{"compound": "C4H18B10N2", "space_group": "C2/c", "method": "r2SCAN+rVV10", "effective mass mn* for electrons 5° away from the c axis [m_0]": 4.5}
{"compound": "AgTeSe", "space_group": "P1", "method": "r2SCAN+rVV10", "electron effective mass m* [m_0]": 0.28}
{"compound": "SnZnPd4Sc2", "space_group": "R-3m", "system": "119Sn Mössbauer spectrum", "method": "r2SCAN", "chemical isomer shift of tin relative to SnO2 or CaSnO3 [mm/s]": 1.43, "ΔEQ(Sn) [mm/s]": -0.02, "EFG Vzz (Sn) [×10²¹ V/m²]": 0.24, "EFG asymmetry parameter η at the Sn site": 0.00}
{"compound": "Sn3Sc4La2O2", "space_group": "I4/mmm", "method": "r2SCAN", "CIE L*": 70, "a* (CIELAB colour)": 0.00, "b*": 4, "C* value in CIELAB color space": 4}
{"compound": "CuSm2RbSe4", "space_group": "Cmcm", "method": "r2SCAN+rVV10", "Cu quadrupolar coupling constant CQ (absolute value) [MHz]": 12.8, "highest-frequency Cu NQR line [MHz]": 7.30}
{"compound": "LaBa2S3", "space_group": "P-3m1", "method": "r2SCAN+rVV10", "VLT (10 nm film) [%]": 89, "hyperbolic window width [eV]": 0.17, "mean imaginary dielectric constant ε₂ due to interband transitions at wavelengths of 800 to 2500 nm": 7.4}
{"compound": "FeCr2O10N", "space_group": "C2/m", "method": "r2SCAN+U+rVV10", "O 2p orbital occupancy per atom": 4.5, "barycentre of the filled part of the O 2p band referenced to the valence band edge Ev [eV]": -2.88}
{"compound": "ReCuBa2O6", "space_group": "R-3m", "method": "r2SCAN", "O 2p orbital occupancy per atom": 5.0, "barycentre of the filled part of the O 2p band referenced to the valence band edge Ev [eV]": -4.01}
{"compound": "CrRbBr3", "space_group": "P-1", "method": "r2SCAN+U+rVV10", "energy above the convex hull [meV/atom]": 0.0, "density [g/cc]": 4.13}
{"compound": "MnV3Nb2", "space_group": "R-3m", "method": "r2SCAN", "mean Nb Bader volume [Å3]": 16.3, "mean V Bader volume [Å3]": 12.9, "mean Mn Bader volume [Å3]": 16.4}
{"compound": "olivine-type Mn2GeSe4", "method": "r2SCAN", "largest spin magnetic moment in an atom-centered sphere [μ_B]": 4.40, "splitting between spin-up and spin-down bands averaged over the top 1 eV of filled states [eV]": 0.021, "mean spin splitting ⟨ΔEs⟩ of the empty bands (lowest 1 eV) [eV]": 0.021, "energy change from the most favourable altermagnetic order to the most favourable competing order [meV per magnetic atom]": 2.9}
{"compound": "Zn10YCa", "space_group": "Pmmm", "method": "r2SCAN", "average QTAIM charge of Ca [e]": 1.36, "average QTAIM charge of Y [e]": 1.64, "average QTAIM charge of Zn [e]": -0.30}